{"formula": "AgBiIn4S8", "sg": "R3m, rhombohedral", "xc": "DFT (r2SCAN)", "elastic constant (C11) [GPa]": 98.8, "elastic constant (C12) [GPa]": 52.5, "elastic constant (C13) [GPa]": 49.8, "elastic constant (C33) [GPa]": 104, "elastic constant (C44) [GPa]": 17.6, "elastic constant (C14) [GPa]": 9.0}
{"formula": "silver fluorosulfate (AgSO3F)", "sg": "P2_1, monoclinic", "xc": "DFT (r2SCAN)", "elastic constant (C11) [GPa]": 65.5, "elastic constant (C12) [GPa]": 41.1, "elastic constant (C13) [GPa]": 22.4, "elastic constant (C22) [GPa]": 61.6, "elastic constant (C23) [GPa]": 23.2, "elastic constant (C33) [GPa]": 27.6}
{"formula": "TiV3O8", "sg": "Cc, monoclinic", "xc": "r2SCAN+U and HSE06", "elastic constant (C11) [GPa]": 247, "elastic constant (C12) [GPa]": 110, "elastic constant (C13) [GPa]": 153, "elastic constant (C22) [GPa]": 248, "elastic constant (C23) [GPa]": 122, "elastic constant (C33) [GPa]": 266}
{"formula": "Sr6Sc2Al4O15", "sg": "C2, monoclinic", "xc": "DFT (r2SCAN)", "elastic constant (C44) [GPa]": 75.6, "elastic constant (C55) [GPa]": 80.0, "elastic constant (C66) [GPa]": 61.4, "elastic constant (C15) [GPa]": -3.4, "elastic constant (C25) [GPa]": 3.2, "elastic constant (C35) [GPa]": -2.1}
{"formula": "CuBSeS", "sg": "Cc, monoclinic", "xc": "DFT (r2SCAN)", "elastic constant (C46) [GPa]": -1.6}
{"formula": "BaSi6N8", "sg": "Imm2, orthorhombic", "xc": "DFT (r2SCAN)", "elastic constant (C44) [GPa]": 84.0, "elastic constant (C55) [GPa]": 145, "elastic constant (C66) [GPa]": 97.8}
{"formula": "Zn2AlO2N", "sg": "Cmc21", "xc": "DFT (r2SCAN)", "elastic constant (C11) [GPa]": 265, "elastic constant (C12) [GPa]": 124, "elastic constant (C13) [GPa]": 101, "elastic constant (C22) [GPa]": 268, "elastic constant (C23) [GPa]": 102, "elastic constant (C33) [GPa]": 290}
{"formula": "GaAl2As3", "sg": "Cc", "xc": "DFT (r2SCAN)", "elastic constant (C44) [GPa]": 40.7, "elastic constant (C55) [GPa]": 40.5, "elastic constant (C66) [GPa]": 49.6, "elastic constant (C15) [GPa]": 12.9, "elastic constant (C25) [GPa]": -12.9, "elastic constant (C35) [GPa]": 0.0}